Crystal; Space group; Functional; Computed energy band gap [eV]
trigonal WMo2Se9; P-3m1; revPBE; 0.00